Simulation summary

Q: What does r²SCAN give for a TaNbP2(010) slab (Pmm2) (d_slab = 14.9 Å)?
A: The γ_surf is 2.81 J/m².

Task: estimate the r²SCAN+D3(BJ) result for V_Bi^{0} (site 2 of 2) in Bi2Sb4Te9 (P1) (supercell of 30 atoms).
Answer: mean outward displacement of first-shell atoms from the defect site 0.043 Å and max. displacement of host atoms 0.555 Å

Q: What does r²SCAN give for Li2PdO2 (Immm)?
A: The formation energy per atom is -1.50 eV atom⁻¹.

Q: What does WC give for a NiAs-type chromium monotelluride(11-20) slab (d_slab = 6.2 Å)?
A: The calculated E_gap is 0.00 eV.
Measurements on bulk CrTe (B8_1 (NiAs type), P63/mmc) find a band gap of 0 eV (metallic, no gap).

Task: estimate the GGA-PBEsol result for Bi3Se2S (P-3m1) (remark: doubtful).
Answer: density of states within about 0.2 eV of the Fermi energy 0.477 states/eV per atom

Task: estimate the PBE+D3(BJ) result for Al_Mo (next to 6 S) in MoSSe (P-6m2) (substitution level 1/8).
Answer: energy of substitution 2.83 eV

Task: estimate the GGA-PBE result for a CsLiTeO4(100) slab (I-4) (d_slab = 9.1 Å).
Answer: average nearest-neighbour interatomic distance 2.020 Å, vertical distance between the film's topmost and bottommost nuclei 8.602 Å and separation of the closest pair of atoms 1.827 Å

Task: estimate the LDA result for a sheet of lead iodide (Cmce) (1-layer).
Answer: CBM effective mass 0.26 mₑ

Q: What does revPBE+D3(BJ) give for an InGaP2(11-20) slab (P3m1) (d_slab = 8.0 Å)?
A: The calculated E_gap is 1.74 eV.
Measurements on bulk Ga0.5In0.5P (alloy, F-43m) find a band gap of 1.9 eV (298 K, direct, random alloy (disordered Ga/In)).

Q: What does optB88-vdW give for Bi_S (site 1 of 3) in TaMoS3Se (P3m1) (substitution level 1/12)?
A: The density of states within about 0.4 eV of the Fermi energy is 0.303 states/eV per atom.

Q: What does PBE+rVV10L give for the (010) surface of Ge2Sb2Te5 (Cm) (9.0 Å film) (remark: doubtful: it includes the strain energy of another functional's geometry)?
A: The γ_surf is 0.35 J/m².

Q: What does GGA-PBE give for a scandium tantalate(010) slab (C2/c) (d_slab = 5.4 Å)?
A: The electron affinity χ is 2.73 eV.

Task: estimate the r²SCAN result for an InGa2Al2Sb5(11-20) slab (R3m) (d_slab = 6.7 Å).
Answer: electron affinity χ 4.61 eV

Q: What does r²SCAN give for a B4 magnesium selenide(11-20) slab (d_slab = 4.2 Å)?
A: The electron affinity χ is 2.95 eV.

Q: What does LDA give for the (11-20) surface of Zr2AlC MAX phase (P63/mmc) (6.5 Å film)?
A: The E_vac − E_F is 3.22 eV.

Q: What does AM05 give for Bi_Si in Ni4GeSi (Pmn21) (substitution level 1/4) (remark: doubtful: it includes the strain energy of another functional's geometry)?
A: The energy of substitution is 3.62 eV.

Q: What does SevenNet-l3i5+D3(BJ) (machine-learned potential) give for Mg4ZnCdO6 (Pm)?
A: The formation energy per atom is -2.26 eV atom⁻¹.

Task: estimate the r²SCAN result for an antifluorite lithium oxide(111) slab (d_slab = 13.4 Å) (remark: doubtful: it includes the strain energy of another functional's geometry).
Answer: γ_surf 0.66 J/m²

Q: What does PBE0 give for Ge substituting for P in Al2PAs (P-4m2) (12.5% Ge)?
A: The calculated maximum gap around the Fermi energy is 1.420 eV, the calculated energy of the lowest unoccupied state relative to the highest occupied state is 0.000 eV, the total spin moment per cell is 0.998 μB and the largest on-site spin moment is 0.250 μB.

Q: What does MACE-MPA-0 (machine-learned potential) give for Sn3PbTe4 (Pm-3m)?
A: The formation energy per atom is -0.34 eV atom⁻¹.

Q: What does r²SCAN give for a C14 YOs2(10-10) slab (P63/mmc) (d_slab = 13.6 Å)?
A: The E_vac − E_F is 3.12 eV.

Task: estimate the HSE06@PBE result for rock-salt barium telluride (Fm-3m).
Answer: calculated minimum direct band gap 2.716 eV

Q: What does PBEsol+D3(BJ) give for a sheet of Ga2SeS (R3m) (3 layers)?
A: The calculated minimum direct band gap is 1.203 eV.

Task: estimate the r²SCAN+SOC result for hexagonal tungsten mononitride (P-6m2).
Answer: density of states within about 0.4 eV of the Fermi energy 0.523 states/eV per atom

Task: estimate the MS2 result for Cd4ZnSe3S2 (Cm).
Answer: calculated E_gap 1.15 eV

Task: estimate the PET-MAD-S 1.6 (machine-learned potential) result for Cu4Zn2ZrGeS8 (Amm2).
Answer: bulk elastic modulus 78 GPa

Task: estimate the r²SCAN result for an indium antimonide(110) slab (d_slab = 7.0 Å) (remark: doubtful: it includes the strain energy of another functional's geometry).
Answer: γ_surf 0.47 J/m²

Task: estimate the LDA result for a Cu2GeSe4(101) slab (I-42m) (d_slab = 14.3 Å).
Answer: density of states within about 0.2 eV of the Fermi energy 0.656 states/eV per atom

Q: What does WC give for a Mo2AsP(100) slab (Pmn21) (d_slab = 9.8 Å)?
A: The E_vac − E_F is 4.25 eV.

Q: What does GGA-PBE give for a Heusler VMn2Al(110) slab (Fm-3m) (d_slab = 6.2 Å) (remark: doubtful)?
A: The average nearest-neighbour interatomic distance is 2.501 Å, the vertical distance between the film's topmost and bottommost nuclei is 4.490 Å and the separation of the closest pair of atoms is 2.473 Å.

Task: estimate the GGA-PBEsol result for a sheet of WSeTe (Pm) (1 layer) (remark: doubtful: it includes the strain energy of another functional's geometry).
Answer: formation energy per atom -0.30 eV atom⁻¹

Task: estimate the GGA-PBE result for V2TaNbS8 (Immm) (remark: doubtful: it includes the strain energy of another functional's geometry).
Answer: formation energy per atom -0.81 eV atom⁻¹